Computed values

When Ni4SrBaSi2 (P-6m2) is calculated with r2SCAN meta-GGA, the mean Bader charge on barium atoms is 1.16 e, the mean Bader charge on strontium atoms is 1.35 e, the mean Bader charge on nickel atoms is -0.53 e and the mean Bader charge on silicon atoms is -0.19 e.